| formula | case | method | remark | ΔE_sub (static, no vibrations) [kJ mol⁻¹] | enthalpy of sublimation at 298 K, estimated as the static sublimation energy minus 2RT [kJ mol⁻¹] | van der Waals (D4) contribution to the static-lattice sublimation energy [kJ mol⁻¹] |
|---|---|---|---|---|---|---|
| solid Lu(C9H15O2)3(bipy) (C9H15O2 has SMILES CC(C)C(=O)C=C([O-])C(C)C) | molecular crystal, SG P-1, 4 f.u./primitive cell, hypothetical packing modeled on the Er analog | PBE0-D4//rev-vdW-DF2 | the same calculation in rev-vdW-DF2 missed its lab check on differences between like compounds | 160.5 | 155.5 | 199.8 |